DFT results

We ran DFT (PBE) on Mg2Zn2TeSe3 in Fmm2 (-1.5% biaxial strain in the (001) plane) and found that its atomic volume is 26.5 Å^3/atom.